DFT results

[DFT-r2SCAN] diamond cubic Si, defect pair of an interstitial F atom and a substitutional Ge impurity, charge +1, C1 but nearly Cs symmetry, atom: the defect's F, with 2 Si as neighbours: on-site force constant (stiffest axis, with all other atoms held) = 21.4 eV/Å², on-site force constant (middle axis, with all other atoms held) = 0.93 eV/Å², on-site force constant (softest axis, with all other atoms held) = 0.76 eV/Å²
[DFT-r2SCAN] m-HfO₂, defect pair of an interstitial H atom and Nb replacing Hf, charge 0, C1 symmetry, atom: the defect's H, with 1 Nb, 2 O and 1 Hf as neighbours: on-site force constant (stiffest axis, with all other atoms held) = 13.8 eV/Å², on-site force constant (middle axis, with all other atoms held) = 5.45 eV/Å², on-site force constant (softest axis, with all other atoms held) = 3.41 eV/Å², harmonic zero-point energy with H less that with D = 74 meV
[DFT-r2SCAN] 4H-SiC, defect pair of B replacing Si and Al replacing Si, 4H polytype, charge -1, Cs symmetry, atom: the defect's B, with 3 C as neighbours: on-site force constant (stiffest axis, with all other atoms held) = 24.4 eV/Å², on-site force constant (middle axis, with all other atoms held) = 20.7 eV/Å², on-site force constant (softest axis, with all other atoms held) = 9.59 eV/Å²